Y at the Σ11 (332) symmetric tilt grain boundary about [1-10] in bcc Mo, one solute per 0.93 nm² of GB, occupying the most loosely packed Mo site by r2SCAN meta-GGA (remark: this method missed its lab check) → segregation energy relative to a substitutional site in bulk Mo (negative = favorable segregation) -1.52 eV